Simulation summary

We ran r²SCAN+rVV10 on Eu3Ga2F8 in #139 and found that its density is 6.02 g/cm³, its energy above the convex hull of competing phases is 77 meV atom⁻¹, its atomisation energy per atom is 4.97 eV/atom and its total density of states (TDOS) at EF is 1.09 per eV per atom.
We ran r²SCAN on Sr2SbAs in P31m and found that its density is 4.51 g/cm³, its energy above the convex hull of competing phases is 17 meV atom⁻¹ and its atomisation energy per atom is 3.47 eV/atom.
When (POBr3)(P4O9) in #8 is calculated with r²SCAN+D4, the formation energy per atom is -1.69 eV/atom.
When LaTeI in #62 is calculated with r²SCAN+rVV10, the total magnetic moment per atom is 0.00 Bohr magnetons per atom.
We ran PBE on ScVSi in #62 and found that its formation energy per atom is -0.58 eV/atom.
We ran r²SCAN on YFe4Zn8 in #139 and found that its formation energy per atom is -0.09 eV/atom.
When Gd2ReO5 in #87 is calculated with r²SCAN, the total magnetic moment per atom is 0.00 Bohr magnetons per atom.
When SrMn6PdO12 in #71 is calculated with r²SCAN, the largest atomic magnetic moment is 4.28 Bohr magnetons, the net magnetization is 1.20 T, the magnitude of the spin polarization at the Fermi level is 100 % and the min(E_non-FM) − EFM is 9 meV per magnetic atom.
We ran HSE06 on Ba2SrWO6 in #225 and found that its calculated bandgap is 4.24 eV.
We ran r²SCAN on AgYF4 in I4/mcm and found that its total magnetic moment per atom is 0.00 Bohr magnetons per atom.
When Cs3Ag3As2 in #166 is calculated with PBE, the total magnetic moment per atom is 0.00 Bohr magnetons per atom.
We ran r²SCAN+rVV10 on KSc2InSe4 in #12 and found that its total magnetic moment per atom is 0.00 Bohr magnetons per atom.